Q: What does MACE-MPA-0 (machine-learned potential) give for Pd2GeSi (space group P4/mmm) (remark: doubtful: it relaxed to a cell whose proportions differ from the given one's by over 8%)?
A: The c11 is 125.9 GPa, the c12 is 104.2 GPa, the c13 is 76.46 GPa, the c33 is 87.84 GPa and the c44 is -27.95 GPa.

Task: estimate the MACE-MPA-0 (machine-learned potential) result for Cd3SiS (space group P3m1, no. 156) (remark: doubtful: it relaxed to a cell whose proportions differ from the given one's by over 8%).
Answer: c11 48.35 GPa, c12 37.19 GPa, c13 45.14 GPa, c33 68.74 GPa and c44 1.64 GPa

Task: estimate the PBE result for B2 ZrPd (remark: doubtful: the cell is unstable against strain in DFT).
Answer: c11 131.5 GPa, c12 143.3 GPa and c44 34.03 GPa

Task: estimate the PET-OMAD-S (machine-learned potential) result for NaBSe2 (space group P3m1, no. 156).
Answer: c11 38.68 GPa, c12 48.07 GPa, c13 23.84 GPa, c33 112.9 GPa and c44 -17.11 GPa

Q: What does SevenNet-0 (machine-learned potential) give for NiCuSn (space group P3m1, no. 156)?
A: The c11 is 101.9 GPa, the c12 is 105.4 GPa, the c13 is 112.8 GPa, the c33 is 197.8 GPa and the c44 is 54.21 GPa.

Q: What does MACE-MPA-0 (machine-learned potential) give for Ca3W2O9 (space group R-3c, no. 167)?
A: The c11 is 142.6 GPa, the c12 is 58.99 GPa, the c13 is 14.55 GPa, the c33 is 116.2 GPa and the c44 is -94.06 GPa.

Q: What does PBE give for Pb3HgSe4 (space group R-3m) (remark: doubtful: the cell is unstable against strain in DFT)?
A: The c11 is 40.01 GPa, the c12 is 69.91 GPa, the c13 is 37.65 GPa, the c33 is 68.18 GPa and the c44 is -36.18 GPa.

Q: What does PBEsol give for Zn2PdAl (space group F-43m, no. 216) (remark: doubtful: the cell is unstable against strain in DFT)?
A: The c11 is 118.9 GPa, the c12 is 136.6 GPa and the c44 is 75.07 GPa.

Task: estimate the PBEsol result for Li2NbSe2 (space group P-4m2) (remark: doubtful: the cell is unstable against strain in DFT).
Answer: c11 -1252 GPa, c12 1328 GPa, c13 24.90 GPa, c33 44.19 GPa and c44 -6.30 GPa

Task: estimate the MACE-MPA-0+D3(BJ) (machine-learned potential) result for Li2NiH4 (space group I4/mmm, no. 139).
Answer: c11 112.1 GPa, c12 -7.51 GPa, c13 3.96 GPa, c33 66.82 GPa and c44 4.25 GPa

Task: estimate the MACE-MPA-0+D3(BJ) (machine-learned potential) result for zirconium orthosilicate (space group F-43m, no. 216) (fixed GeSiO4 cell).
Answer: c11 196.2 GPa, c12 247.0 GPa and c44 -128.4 GPa

Task: estimate the PET-OMat-S (machine-learned potential) result for TaGe (space group F-43m, no. 216) (remark: doubtful: the cell is unstable against strain in DFT).
Answer: c11 89.62 GPa, c12 88.96 GPa and c44 -15.79 GPa

Q: What does r2SCAN give for B2 TiPd (space group Pm-3m, no. 221) (remark: doubtful: the cell is unstable against strain in DFT)?
A: The c11 is 160.0 GPa, the c12 is 170.3 GPa and the c44 is 44.40 GPa.

Q: What does PET-OMAD-S (machine-learned potential) give for MgPtAgGa (space group F-43m, no. 216)?
A: The c11 is 107.4 GPa, the c12 is 125.4 GPa and the c44 is 47.02 GPa.

Q: What does PBE give for TaTi3 (space group Fm-3m, no. 225)?
A: The c11 is 133.6 GPa, the c12 is 119.4 GPa, the c44 is 35.07 GPa and the ν (Hill average) is 0.428.

Task: estimate the SevenNet-l3i5 (machine-learned potential) result for NbCu (space group R-3m, no. 166).
Answer: c11 133.1 GPa, c12 124.6 GPa, c13 56.57 GPa, c33 295.6 GPa and c44 47.10 GPa

Q: What does PET-OMAD-S (machine-learned potential) give for Lu3ZrTe4 (space group Pm-3m, no. 221)?
A: The c11 is 146.1 GPa, the c12 is 12.90 GPa and the c44 is -15.62 GPa.

Q: What does MACE-MPA-0 (machine-learned potential) give for aluminium niobate (space group P-4m2, no. 115) (remark: doubtful: the cell is unstable against strain in DFT)?
A: The c11 is 332.0 GPa, the c12 is 256.9 GPa, the c13 is 78.19 GPa, the c33 is 265.1 GPa and the c44 is -424.8 GPa.

Q: What does PET-OMat-S (machine-learned potential) give for CdRuP2 (space group R3m, no. 160)?
A: The c11 is 99.03 GPa, the c12 is 105.6 GPa, the c13 is 59.33 GPa, the c33 is 97.33 GPa and the c44 is -13.09 GPa.

Task: estimate the PET-OMat-S (machine-learned potential) result for AgCuPdSn (space group F-43m, no. 216).
Answer: c11 106.4 GPa, c12 107.7 GPa and c44 46.28 GPa

Q: What does SevenNet-0 (machine-learned potential) give for PdNiIn (space group P4/nmm, no. 129)?
A: The c11 is 153.6 GPa, the c12 is 139.2 GPa, the c13 is 115.7 GPa, the c33 is 196.4 GPa and the c44 is -161.2 GPa.

Q: What does SevenNet-0 (machine-learned potential) give for B1-MoN (space group Fm-3m) (remark: doubtful: the cell is unstable against strain in DFT)?
A: The c11 is 491.3 GPa, the c12 is 219.2 GPa and the c44 is -66.90 GPa.

Q: What does PET-OMat-S (machine-learned potential) give for MgFeO2 (space group P4/mmm, no. 123)?
A: The c11 is 287.4 GPa, the c12 is 180.0 GPa, the c13 is -2.58 GPa, the c33 is 206.8 GPa and the c44 is -15.35 GPa.

Q: What does vdW-DF-cx give for InAlPCl (space group R3m, no. 160)?
A: The c11 is -544.4 GPa, the c12 is 649.5 GPa, the c13 is 15.07 GPa, the c33 is 34.20 GPa and the c44 is -7.29 GPa.

Q: What does EAM (force field) give for NiAgCuAl (space group F-43m)?
A: The c11 is 88.91 GPa, the c12 is 111.3 GPa and the c44 is 45.18 GPa.

Q: What does PET-OMat-S (machine-learned potential) give for ordered Ta0.5Nb0.5N (space group P3m1, no. 156)?
A: The c11 is 209.6 GPa, the c12 is 200.9 GPa, the c13 is 197.1 GPa, the c33 is 438.7 GPa and the c44 is -66.02 GPa.

Task: estimate the MACE-MPA-0 (machine-learned potential) result for Ba2ZrSi2O8 (space group P4bm).
Answer: c11 180.8 GPa, c12 74.11 GPa, c13 49.84 GPa, c33 87.12 GPa and c44 -24.27 GPa

Q: What does PET-OMAD-S (machine-learned potential) give for K (space group Im-3m)?
A: The c11 is 1.21 GPa, the c12 is 6.14 GPa and the c44 is 3.10 GPa.
In experiments on it, the C11 is 3.7 GPa (cubic, single crystal, 295 K), the C12 is 3.1 GPa (cubic, single crystal, 298 K, adiabatic) and the C44 is 1.9 GPa (cubic, single crystal, 298 K, adiabatic).

Task: estimate the PBEsol result for tetrairon nitride (space group Pm-3m, no. 221) (remark: doubtful).
Answer: c11 283.3 GPa

Q: What does PET-OMat-S (machine-learned potential) give for Li2CdSrH6 (space group P4/mmm, no. 123) (remark: doubtful: the cell is unstable against strain in DFT)?
A: The c11 is 80.23 GPa, the c12 is 33.47 GPa, the c13 is 17.14 GPa, the c33 is 98.75 GPa and the c44 is -8.82 GPa.

Task: estimate the PBE result for titania (space group Fm-3m, no. 225) (fixed HfO2 cell).
Answer: c11 395.1 GPa, c44 -0.98 GPa, Voigt–Reuss–Hill shear modulus 54.98 GPa, isotropic Young's modulus in the Voigt–Reuss–Hill (VRH) scheme 145.1 GPa and ν (Hill average) 0.319
In the lab, unstrained TiO2 (P42/mnm) shows a shear modulus of 111.5 GPa (polycrystal, 298 K, density 4250 kg/m3, read from graph). In the lab, unstrained TiO2 (phase not stated) shows a Poisson's ratio of 0.28 (polycrystal, 298 K). In the lab, unstrained TiO2 (rutile, P42/mnm) shows a Young's modulus of 283 GPa (ceramic).

Q: What does PET-OMAD-S (machine-learned potential) give for NbMoN2 (space group R-3m, no. 166) (remark: doubtful: it relaxed to a cell whose proportions differ from the given one's by over 8%)?
A: The c11 is 364.0 GPa, the c12 is 308.7 GPa, the c13 is 272.3 GPa, the c33 is 356.0 GPa and the c44 is 165.7 GPa.